Rh2SiSb [P21/m, #11] by r2SCAN → elastic constant C44 81.4 GPa, elastic constant C55 99.7 GPa, elastic constant C66 86.1 GPa, elastic constant C15 -17.0 GPa, elastic constant C25 -13.2 GPa, elastic constant C35 19.5 GPa
Sc4MgAg3 [Pmmm, #47] by r2SCAN → elastic constant C44 17.7 GPa, elastic constant C55 49.6 GPa, elastic constant C66 52.7 GPa
ScNiIrIn [F-43m, #216] by r2SCAN → elastic constant C11 162 GPa, elastic constant C12 159 GPa, elastic constant C44 85.2 GPa
Y2CuSn2 [C2/m] by r2SCAN → elastic constant C44 56.7 GPa, elastic constant C55 35.9 GPa, elastic constant C66 45.4 GPa, elastic constant C15 -7.1 GPa, elastic constant C25 10.2 GPa, elastic constant C35 -1.6 GPa
C9H7AgN2 [P21, #4] by r²SCAN+rVV10 → elastic constant C44 1.5 GPa, elastic constant C55 8.9 GPa, elastic constant C66 2.5 GPa, elastic constant C15 0.3 GPa, elastic constant C25 -1.3 GPa, elastic constant C35 -16.7 GPa
Ca3P [P21/m, #11] by r²SCAN+rVV10 → elastic constant C46 0.6 GPa
Mg2Cu2Al3 [C2/m] by r2SCAN → elastic constant C44 72.9 GPa, elastic constant C55 45.5 GPa, elastic constant C66 33.2 GPa, elastic constant C15 6.6 GPa, elastic constant C25 -0.5 GPa, elastic constant C35 19.0 GPa
PrPdSn [Pnma] by r2SCAN → elastic constant C44 43.8 GPa, elastic constant C55 36.9 GPa, elastic constant C66 36.7 GPa